When Ba6Bi2SbP (P21/c) is calculated with HSE, the computed direct band gap is 1.14 eV, the computed Eg (with SOC) is 0.90 eV and the computed lowest direct bandgap including spin-orbit interaction is 0.90 eV. When Pr2GeI2 (P-3m1) is calculated with HSE (remark: 4f levels left out), the computed direct band gap is 0.68 eV. When Cs2AsH (Cmcm) is calculated with r2SCAN+rVV10, the computed direct band gap is 1.12 eV. We ran HSE on NdTmH2Br4 (P-6m2) (remark: 4f levels left out) and found that its computed direct band gap is 4.42 eV. When Re4Ge7 (P-4c2) is calculated with r²SCAN, the computed direct band gap is 0.87 eV and the computed Eg (with SOC) is 0.82 eV. When Rb5ErMo4O16 (P2/c) is calculated with r²SCAN (remark: 4f levels left out), the computed direct band gap is 4.52 eV. When CrS6F2 (C2/m) is calculated with HSE, the computed direct band gap is 2.16 eV. When C11H12N2S (P-1) is calculated with HSE, the computed direct band gap is 4.39 eV and the computed Eg (with SOC) is 4.34 eV.